[PET-MAD-S 1.6 (machine-learned potential)] technetium trioxide [#221]: incompressibility = 227 GPa
[PBE] HgZn4Se4Te [Imm2], -2.4% biaxial strain in the (001) plane: conduction-band effective mass = 0.05 m0